Calculated properties

compound & space group & case & functional & isomer shift (IS) at the Sb site relative to InSb [mm/s] & e²qQ for Sb [mm/s] & Vzz(Sb) [×10²¹ V/m²] & EFG asymmetry parameter η at the Sb site \\
\hline
triclinic zinc hexafluoroantimonate & P1̄ & 121Sb Mössbauer spectrum & r²SCAN+rVV10 & 9.77 & -2.29 & 5.23 & 0.21 \\
orthorhombic Rb₈Sb₂Se & Immm & 121Sb Mössbauer spectrum & r²SCAN+rVV10 & 1.02 & 2.51 & -5.72 & 0.39 \\